Simulation summary

According to LDA, a neutral antimony vacancy in In3Sb [Pm-3m, #221] (calculated in a cell of 32 atoms) has a mean outward relaxation of the nearest neighbours around the defect of -0.067 angstrom and a maximum atomic displacement in the host lattice of 0.067 angstrom.
At the PBE level, the (11-20) surface of RhCo [R-3m] (5.2 Å film) shows a N(E) within ~0.2 eV of E_F of 1.370 states/eV per atom, a spin polarisation in the vicinity of the Fermi level of -26.96 % and a maximum local spin moment of 1.998 Bohr magnetons.